When Mg3Cd3Zn6Se11S (space group P31m) is calculated with PBE (remark: doubtful: it includes the strain energy of another functional's geometry), the ΔH$_{mix}$ relative to MgCdZn$_2$S$_4$ (P3m1) and MgCdZn$_2$Se$_4$ (P3m1) is 4.629 meV/atom.